alpha-quartz silica, point defect V<sub>Si</sub>, net spin 0 μB at charge 0 and 1 μB at charge -1, in a metastable form at charge -1 by HISS (remark: a lower electronic state was found; one charge is never the lowest (negative U); one vibration describes it poorly; from an extrapolated curve; such values missed their lab check) -> Huang Rhys factor (charge -1, from the geometry of charge 0) 230
interstitial hydrogen in amorphous indium gallium zinc oxide (In:Ga:Zn = 4:1:1), 174-atom sample no. 5 by r2SCAN meta-GGA (remark: a learned potential made the glass; not checked against measurements; the RPA puts such levels lower in energy; corrected for the glass's own relaxation) -> transition level below conduction band (+1/-1, between each charge's most stable site, counting only the hydride at -1) -1.06 eV
gaseous Zn(vinyl)2⁺, doublet, cation of: divinylzinc by ωB97X-D3(BJ) -> zero-point energy 2.200 eV
BaRhIn2 in Cmcm, r2SCAN structure, axes a < c < b by HSE06 hybrid DFT -> product ρλ of resistivity and mean free path (constant mean free path, along a) 15.4 ×10⁻¹⁶ Ω m², product ρλ of resistivity and mean free path (constant mean free path, along b) 32.1 ×10⁻¹⁶ Ω m², product ρλ of resistivity and mean free path (constant mean free path, along c) 18.7 ×10⁻¹⁶ Ω m², product ρλ of resistivity and mean free path (constant mean free path, from the conductivity's mean over directions) 20.0 ×10⁻¹⁶ Ω m²
amorphous oxide of In and Ga in the atomic ratio 3:1, O atom (bonded to 2 In and 1 Ga; 3.76 Å from the defect) at an O vacancy (charge +2; the missing O was bonded to 3 In; nearest metals In at 2.3 Å, In at 2.5 Å, In at 2.6 Å, In at 2.6 Å and Ga at 3.5 Å) by r2SCAN meta-GGA (remark: not checked against measurements; a learned potential made the glass; without the cell's charged background, about 0.2 eV higher per unit of positive charge; with the core hole its sign may differ) -> initial-state O 1s binding-energy shift (relative to its element's mean in the defect-free film) -0.15 eV, initial-state O 1s binding-energy shift (relative to the same atom without the defect) -0.23 eV
amorphous In-Ga-Zn-O (In:Ga:Zn = 2:2:1), Ga atom (bonded to 5 O at 1.86 to 2.06 Å) (the 2nd highest in coupling of 3 such), defect-free, quenched sample 5 by LAK on r²SCAN geometries (remark: such values missed their lab check; a learned potential made the glass) -> quadrupole coupling C_Q of ⁷¹Ga -12.4 MHz
Cl-covered Si(001)-2×1, reaction PH3(g) + Cl* → PH2* + HCl(g) (exchange with a surface group; the two bonds swap partners) at a surface Si atom, 2.36 nm² cell by r²SCAN+rVV10 (remark: not checked against measurements) -> adsorption energy before reaction (negative if bound) -0.12 eV, reaction energy (from the separated reactants to the separated products) 0.46 eV, reaction energy (from the separated reactants to the adsorbed products, before desorption) 0.71 eV
monoclinic hafnia in P2<sub>1</sub>/c, No. 14, point defect P<sub>Hf</sub>, charge -1, P relaxed off the site by HSE06 hybrid DFT -> distance from P to O (the 4th nearest O among the neighbors of P and of its starting site) 2.72 Å, stretching force constant between P and O (the 4th nearest O among the neighbors of P and of its starting site) -0.4 eV/Å², distance from P to O (the 5th nearest O among the neighbors of P and of its starting site) 2.77 Å, stretching force constant between P and O (the 5th nearest O among the neighbors of P and of its starting site) -0.3 eV/Å², distance from P to O (the 6th nearest O among the neighbors of P and of its starting site) 2.78 Å, stretching force constant between P and O (the 6th nearest O among the neighbors of P and of its starting site) -0.6 eV/Å²
formation of 2 O* from surface-bound O<sub>2</sub> on the (111) facet of Rh with CH<sub>2</sub>CHCH<sub>2</sub> already adsorbed at an areal density of 2.0 nm⁻², 1.01 nm² cell by harmonic transition-state theory on RPBE//rev-vdW-DF2 -> log10 of the forward rate constant in s⁻¹ (200 °C) 12.1, log10 of the forward rate constant in s⁻¹ (300 °C) 12.3, log10 of the forward rate constant in s⁻¹ (400 °C) 12.4, log10 of the backward rate constant in s⁻¹ (300 °C, per site at unit coverages) -10.0
rock-salt ZrN in Fm-3m, averaged over orientations, single crystal with fully diffuse surfaces by r²SCAN + SOC + a Boltzmann size-effect model (remark: not checked against measurements; its bulk resistivity comes from a calculation that missed its lab check; the phonons aren't converged) -> thin-film resistivity at 295 K (5 nm thick) 20.8 μΩ cm, thin-film resistivity at 295 K (10 nm thick) 17.4 μΩ cm, thin-film resistivity at 295 K (20 nm thick) 15.8 μΩ cm, thin-film resistivity at 295 K (50 nm thick) 14.9 μΩ cm
C<sub>6</sub>H<sub>6</sub> adsorbate on Co(0001) by rev-vdW-DF2 -> shortest bond from adsorbate C to surface Co 2.01 Å, C-C bond length within the adsorbate 1.44 Å
single Bi atom on freestanding 1T-HfSe<sub>2</sub> monolayer with one Se vacancy in the top Se layer by HSE06+rVV10 on r²SCAN+rVV10 geometries (remark: not checked against measurements; may not be converged) -> barrier to pass through the sheet from where it lands (from above) 4.26 eV, barrier to pass through the sheet from where it lands (from below) 1.54 eV
amorphous In-Ga-Zn-O (In:Ga:Zn = 1:1:2), In atom (bonded to 6 O; 3.91 Å from the defect) at interstitial H (charge -1; as H on metal; nearest metals Zn at 1.6 Å, Zn at 1.9 Å, Zn at 2.6 Å, Ga at 2.8 Å and Zn at 3.2 Å) by r2SCAN meta-GGA (remark: not checked against measurements; a learned potential made the glass; usually not the lowest form at this charge; without the cell's charged background, about 0.2 eV higher per unit of positive charge; with the core hole its sign may differ) -> initial-state In 1s binding-energy shift (relative to its element's mean in the defect-free film) 0.11 eV, initial-state In 1s binding-energy shift (relative to the same atom without the defect) -0.18 eV
interfacial Mn in the Ru(0001)/Ti-TiN(111) coincidence interface (Ti-terminated TiN), one solute atom per 1.01 nm², matched at 16:13 surface cells, rotated by 13.9°, TiN strained by 0.3% and 0.3% by r2SCAN meta-GGA (remark: this method missed its lab check; an idealized interface, with no sites tried inside the TiN; the conductor would break within itself first) -> Rice-Wang change in the work of separation per solute atom (negative if embrittling) (solute on the TiN fracture surface) 0.52 eV, change in the work of separation per area (solute on the TiN fracture surface) 0.08 J/m²
CaPt5 in P6/mmm by LAK (remark: not checked against measurements) -> ballistic conductance per area (across the (0001) plane) 0.718 ×10¹⁵ S/m², ballistic conductance per area (across the (10-10) plane) 0.507 ×10¹⁵ S/m², ballistic conductance per area (across the (11-20) plane) 0.519 ×10¹⁵ S/m², ballistic conductance per area (across the (10-11) plane) 0.700 ×10¹⁵ S/m², ballistic conductance per area (mean over all planes) 0.636 ×10¹⁵ S/m²
amorphous InGaZnO<sub>4</sub>, In atom (bonded to 5 O; 3.90 Å from the defect) at an O vacancy holding one H (charge -1; as H on metal; the missing O was bonded to 1 In, 1 Ga and 2 Zn; nearest metals Ga at 2.0 Å, In at 2.1 Å, Zn at 2.3 Å, Zn at 2.4 Å and In at 3.6 Å) by r2SCAN meta-GGA (remark: such values missed their lab check, which had only other elements; a learned potential made the glass; it may ionize in a larger cell; metals trap two of the electrons, and in HSE06 such forms are almost never as stable as charge +1) -> quadrupole coupling C_Q of ¹¹⁵In 157 MHz, field-gradient asymmetry η 0.56
isolated neutral P–Mo atom pair, lowest electronic state found, classical scattering by the repulsive part of the potential, by centre-of-mass energy by scalar-relativistic r²SCAN (remark: not checked against measurements) -> momentum-transfer cross section (at 100 eV) 3.80 Å², momentum-transfer cross section (at 300 eV) 2.32 Å², momentum-transfer cross section (at 1000 eV) 1.14 Å², momentum-transfer cross section (at 3000 eV) 0.548 Å²
Na on In's site in free-standing monolayer InSe by HSE06 hybrid DFT (remark: the same atoms are lower as another defect; a lower bound, as the guest's own compounds aren't counted; not checked against measurements) -> formation energy when neutral (In-rich, with Na from bcc Na) 0.91 eV, formation energy when neutral (Se-rich, with Na from bcc Na) -0.38 eV
gas-phase ion-pair formation e⁻ + SnH2(NCMe) → SnH2⁻ + MeCN⁺ + e⁻, NCMe: acetonitrile by PBE0-D3(BJ)//ωB97X-D3(BJ) (remark: not checked against measurements) -> thermochemical threshold energy at 0 K 11.19 eV
CH<sub>3</sub>CH<sub>2</sub>CH<sub>2</sub>CH<sub>2</sub>(ads) on Si-terminated WSi<sub>2</sub>(112), tetragonal phase by rev-vdW-DF2 -> net Bader charge on the adsorbate -0.63 e, work function change on adsorption (one adsorbate per 1.24 nm²) -0.24 eV, highest harmonic wavenumber of the adsorbate 3000 cm-1
α-Al2O3 in R-3c, Cl on O's site next to interstitial H, charge 0, C1 symmetry, local vibrational mode: the 3rd highest of 3, a bend or wag of H across its bonds to Al and Al by HSE06 at r²SCAN's lattice -> harmonic wavenumber (80-site cell, one k-point) 1307 cm-1
molybdenum phosphide in P-6m2, No. 187, free-standing (10-10) nanofilm (thickness 1.12 nm), 8 atomic layers, unlike faces with the top one P-terminated, with 9.7 F atoms/nm² adsorbed in an ordered layer on the top face by r2SCAN meta-GGA (remark: this method missed its lab check on elements' work functions) -> work function (mean of the top and bottom faces) 5.05 eV
Cl on the Si site at the coincidence interface between tetragonal WSi<sub>2</sub>(110) and N-terminated TiN(111), one solute atom per 0.71 nm², matched at 4:9 surface cells, rotated by 0.2°, TiN strained by 1.2% and 0.4% by r2SCAN meta-GGA (remark: this method missed its lab check; an idealized interface, with no sites tried inside the TiN) -> Rice-Wang change in the work of separation per solute atom (negative if embrittling) (solute on the WSi2 fracture surface) -3.81 eV, change in the work of separation per area (solute on the WSi2 fracture surface) -0.86 J/m²
gallium phosphide in F-43m, No. 216, substitutional Ge on the Ga site at the (111) intrinsic stacking fault, charge +1, relative to its site in the bulk on the polar fault's lower-energy side by PBEsol on rescaled r²SCAN geometries (VASP) (remark: not checked against measurements; uncertain by about 0.005 eV from the potential step across the fault) -> site energy (0.4 Å from the fault's middle towards the cation face, in hexagonal stacking) 0.000 eV, site energy (2.8 Å from the fault's middle towards the anion face, in hexagonal stacking) 0.005 eV, site energy (3.6 Å from the fault's middle towards the cation face, in cubic stacking) -0.003 eV